Computed values

According to r2SCAN with semicore states, an O atom (bonded to 3 In and 1 Zn at 2.05 to 2.15 Å) in amorphous InGaZnO4 quenched at 3 K/ps (defect-free quenched configuration #8) (remark: such values missed their lab check; a learned potential made the glass) has an electric quadrupole coupling constant C_Q of the O-17 nucleus of -2.70 MHz.